Computed values

Crystal, Symmetry, Case, Method, Remark, Result
gas-phase reaction NbH3Cp2 → NbH3Cp + Cp, -, -, ωB97M(2)//PBE0-D3(BJ), not checked against measurements, reaction enthalpy at 298 K 496.5 kJ/mol
InGaZnO4 in a low-density amorphous state at 5.53 g/cm³, -, "In atom (with a share of the trapped electrons; neighbours O at 2.06, 2.15 and 2.49 Å; nearest metal Zn at 2.56 Å; 1.89 Å from the defect) at an O vacancy holding one H (charge -1; as H on metal; the missing O was bonded to 1 In and 2 Zn; nearest metals Zn at 1.2 Å, In at 1.9 Å, Zn at 2.1 Å, Ga at 3.1 Å and Zn at 3.7 Å)", LAK ΔSCF on r2SCAN geometries, "not checked against measurements; a learned potential made the glass; metals trap two of the electrons, and in HSE06 such forms are almost never as stable as charge +1; includes a lasting rearrangement of the glass; without the cell's charged background, about 0.2 eV higher per unit of positive charge", core-level In 3d binding-energy shift (relative to its element's mean in the defect-free film) -0.40 eV
pair of neutral B and Sr atoms in vacuum, -, "lowest-lying state found, classical elastic scattering, repulsive part of the interaction, vs. relative kinetic energy", scalar-relativistic MP2, not checked against measurements, momentum-transfer cross section (at 100 eV) 2.53 Å²; momentum-transfer cross section (at 300 eV) 1.36 Å²; momentum-transfer cross section (at 1000 eV) 0.591 Å²; momentum-transfer cross section (at 3000 eV) 0.242 Å²
diamond cubic Si, Fd-3m, "Sn on Si's site next to a vacancy of Si, charge -1, spin 1/2, about C2h symmetry, nucleus: Si with 4 Si at 2.35 to 2.36 Å, 3.9 Å from the atom with the most spin, mean of 4 alike", DFT-HSE06, sensitive to the k-mesh; the isotropic part lacks core polarization, isotropic ²⁹Si hyperfine coupling a -8.16 MHz; axial ²⁹Si hyperfine coupling b (A∥ = a + 2b) -2.34 MHz
inward transport of carbon atoms at the (110)-oriented tantalum surface, -, "1.6 C atoms/nm², from the lowest-energy site within 2.15 Å below the surface to the lowest-energy site at a depth of 2.15–4.3 Å", r2SCAN+rVV10 on rescaled rev-vdW-DF2 geometries, -, overall barrier (without zero-point energy) 1.99 eV
midpoint structure between the AbbA BccB and AbbA CaaC registries of R-stacked bilayer InSe, -, "-1% equibiaxial strain, bottom-up stacking notation, uppercase anions", DFT (LDA), not checked against measurements, energy relative to AbbA BccB stacking 19.50 meV per unit cell; interlayer spacing between the facing atomic planes 3.048 Å
"fluorinated beta-Ga2O3(010), 11.6 F/nm²", -, "ligand transfer F* + SiCl4 → Cl* + SiFCl3, which hands Cl to a top Ga atom (originally bonded to 3 F and 2 O; already with 2 Cl in place of as many F), surface unit cell of 1.37 nm²", r2SCAN+rVV10, "not checked against measurements; the surface is metastable, as it has a lower form", adsorption energy before reaction (negative if bound) -0.69 eV
amorphous In-Ga-Zn oxide (In:Ga:Zn = 5:1:3), -, "O atom (bonded to 3 In; to 3 In and 1 Zn without the defect; 3.09 Å from the defect) at interstitial H (charge -1; as H on metal; nearest metals Zn at 1.7 Å, In at 1.9 Å, In at 2.9 Å, Zn at 3.1 Å and In at 3.5 Å)", DFT-r2SCAN, such values missed their lab check; a learned potential made the glass; usually not the lowest form at this charge; includes a lasting rearrangement of the glass, quadrupole coupling C_Q of ¹⁷O 3.89 MHz; field-gradient asymmetry η 0.83
"AlN(0001), with NH2 on three in four of the top Al atoms and NH3 on the rest, carrying the product of N-H* + MoO2Cl2 → N-MoO2Cl* + HCl", -, "H2 adsorbed, 1.00 nm² cell", r2SCAN+rVV10, the polar slab has an unscreened field; the precursor's own reaction is doubtful; the reference surface relaxed to a lower form, "change in the cell's dipole moment on adsorption (positive if its positive end points outward) 0.01 e Å; zero-point correction to the adsorption energy 0.05 eV; harmonic entropy of adsorption (250 °C, 1 bar) -69 J/(mol K)"
"single Cu adatom on bare CoSi2(111), ending in a Si-Co-Si trilayer", -, -, RPBE, the same calculation in r2SCAN+rVV10 missed its lab check on barriers, hopping diffusion barrier in the easiest direction 0.908 eV
bare Ru(0001), -, "AlCl3 adsorbed, 1.01 nm² cell", transition-state theory on r2SCAN+rVV10, -, Arrhenius activation energy of molecular desorption (250 °C) 2.54 eV; log10 of the prefactor of molecular desorption in s⁻¹ (250 °C) 16.5; log10 of the rate constant of molecular desorption in s⁻¹ (150 °C) -13.8; log10 of the rate constant of molecular desorption in s⁻¹ (250 °C) -8.0; log10 of the rate constant of molecular desorption in s⁻¹ (350 °C) -4.1; log10 of the rate constant of molecular desorption in s⁻¹ (450 °C) -1.3
isolated Rh adatom at an Sb-alloyed B-type step edge on Rh(111) (Sb in alternate edge sites), -, -, DFT-PBEsol, "the same calculation in r2SCAN+rVV10 missed its lab check on metal adatoms; the added element's arrangement is assumed; one such structure, met by chance", "adsorption energy from the free atom, once it has entered or rearranged the surface -6.574 eV"
gas-phase reaction TiEt4 + HF → TiEt3F + C2H6, -, -, transition-state theory on PBE0-D3(BJ)//ωB97M-V, not checked against measurements; the reactants first form a complex; the barrier from the reactants' complex may be much higher, log10 of the rate per molecule in s⁻¹ under 100 Pa of the co-reactant (200 °C) 3.1; log10 of the rate per molecule in s⁻¹ under 100 Pa of the co-reactant (300 °C) 2.9; log10 of the rate per molecule in s⁻¹ under 100 Pa of the co-reactant (400 °C) 2.8
the reaction SiHF3* → SiF3* + H* on Si-terminated C54-TiSi2(111), -, -, optB88-vdW//rev-vdW-DF2, not checked against measurements; a pose with a barely broken bond is lower, reaction energy (each species adsorbed separately) -0.45 eV
gaseous Zr(SH), -, name: (sulfanyl)zirconium, r2SCAN-D4//ωB97X-D3(BJ), "the doublet is spin-contaminated, so the true gap may differ much; a ground state's spin is unsure; the neutral has a lower form", electronic energy of the doublet relative to the quartet 0.22 eV
gaseous AgCl, -, -, PBE0-D3(BJ), -, Ag-Cl distance (centre to ligand) 2.289 Å; intrinsic atomic orbital charge on the central Ag 0.62 e; Bader charge on the central Ag 0.56 e
"SiO2(101) (α-cristobalite, single SiOH: 4.9 nm⁻²)", -, "Hf atom (in C3H7Cl2HfO; bonded to O and 2 Cl, and to 2 O of the surface) of the adsorbed product of the step O-HfCl3* + iPrOH → O-HfCl2(OiPr)* + HCl (earlier: HfCl4 binds at O-H and loses Cl as HCl), coverage = 0.61/nm2", HSE06 ΔSCF on r2SCAN+rVV10 geometries, "its lab check passed, but had no case like this; its calibration, in a metal, may not carry over; the product may have lower forms; less sure for a transition metal in a compound", "core-level Hf 4f7/2 binding energy (from the vacuum level of the adsorbate-free surface, calibrated to one measured line) 22.71 eV"
gas-phase reaction As(NiPr2)3 → As(NHiPr)(NiPr2)2 + propene, -, -, PBE0-D3(BJ), not checked against measurements, activation enthalpy at 298 K (one step) 256.7 kJ/mol; activation entropy at 298 K and 1 bar (one step) 6 J/(mol K)
aqueous C9H6NO⁻, -, "singlet; ligand, in any protonation state: 8-hydroxyquinolinate", ωB97M-V/SMD//B3LYP-D4 with 12 explicit outer waters, -, mean total intrinsic atomic orbital charge on the outer waters -0.39 e
the aqueous oxidation of the Si-Si bond of Si(SiH3)(OH)2-SiH3 (a cluster model of silicon) by H2O2, -, "3 further explicit waters, etchant at 1 mol/L, multistep oxidation", DLPNO-CCSD(T)/CBS//B3LYP-D4 plus ωB97M-V/SMD solvation, this method missed its lab check, "Gibbs energy of the reactant complex relative to the separated reactants (25 °C) 24.6 kJ/mol; Gibbs energy of the first intermediate relative to the separated reactants (adduct, 25 °C) 84.6 kJ/mol; Gibbs energy of the second transition state relative to the separated reactants (H transfer, 25 °C) 93.3 kJ/mol; Gibbs energy of the second intermediate relative to the separated reactants (adduct, 25 °C) 53.9 kJ/mol; Gibbs energy of the third transition state relative to the separated reactants (Si-O forms, Si-Si breaks, O-O breaks and 3 H transfers, 25 °C) 85.1 kJ/mol; Gibbs energy of the product complex relative to the separated reactants (25 °C) -538.5 kJ/mol"
SiO2 on Si(001) under 1.5% biaxial compression, -, O atom (bonded to 2 Si at 1.61 to 1.63 Å with an angle of 166°; 1.6 Å from the defect's centre; 0.4 Å into the amorphous SiO2 from the interface) at a Si dangling bond (backed by two Si and one O) (charge 0; spin moment 1 μB; 0.8 Å into the Si from the interface) in a stack, PBEsol ΔSCF on HSE06 geometries, atoms' shifts narrowly missed their lab check; one small model of the interface, initial-state part of the O 1s shift (relative to the mean line inside the amorphous SiO2 without the defect) 0.20 eV; final-state (screening) part of the O 1s shift (relative to the mean line inside the amorphous SiO2 without the defect) -1.22 eV
amorphous ternary oxide containing indium and zinc in a mole ratio of 5 to 1, -, "O atom (bonded to 3 In and 1 Zn; 2.26 Å from the defect) at interstitial H (charge -1; as a hydroxyl; nearest metals In at 2.4 Å, In at 2.7 Å, In at 2.7 Å, In at 2.7 Å and In at 2.8 Å)", HSE06 on r2SCAN geometries, "such values missed their lab check; a learned potential made the glass; it may ionize in a larger cell; metals trap two of the electrons, and in HSE06 such forms are almost never as stable as charge +1; the sign means little, as η is near 1", quadrupole coupling C_Q of ¹⁷O 2.12 MHz
stack of two oppositely oriented HfSe2 monolayers halfway between the AbC AcB and AbC BaC arrangements, -, "+2% equibiaxial strain, bottom-up stacking notation, uppercase anions", optB86b-vdW, not checked against measurements; sensitive to the choice of valence shells, energy relative to AbC AcB stacking 13.61 meV per unit cell; interlayer spacing between the facing atomic planes 3.211 Å
disilicon dinitride oxide, "Cmc21, no. 36", "F_i defect, using elemental reference phases for the atomic chemical potentials", DFT-HSE06, a lower state may be missing; not checked against measurements, formation energy with Fermi level in mid gap -1.84 eV; most stable charge with Fermi level in mid gap -1 e; formation energy with Fermi level at valence band top (charge +1) -0.67 eV; formation energy with Fermi level at valence band top (charge -1) 1.46 eV